interstitial H in amorphous In-Ga-Zn oxide (In:Ga:Zn = 3:1:1), mean over sites by r2SCAN (remark: a learned potential made the glass; not checked against measurements; some of its traps are shallow in r2SCAN, and may ionise in a larger cell) => energy of a hydroxyl with two nearby trapped electrons relative to the hydride in charge state -1 -0.40 eV
non-crystalline In–Ga–Zn oxide with [In]:[Ga]:[Zn] = 4:2:3, H atom (of a hydroxyl; nearest O at 0.978 and 2.14 Å; its O has Zn at 2.02 Å (which has 3 O), Zn at 2.06 Å (5 O), In at 2.29 Å (5 O)) at interstitial H (charge -1; as a hydroxyl; nearest metals Zn at 2.3 Å, Zn at 2.3 Å, Zn at 2.5 Å, In at 2.7 Å and In at 3.1 Å) by r2SCAN (remark: such values missed their lab check, which had only other elements; a learned potential made the glass; it may ionize in a larger cell; metals trap two of the electrons, and in HSE06 such forms are almost never as stable as charge +1) => C_Q (e²qQ/h) of ²H 0.259 MHz, asymmetry parameter of the nuclear quadrupole interaction 0.01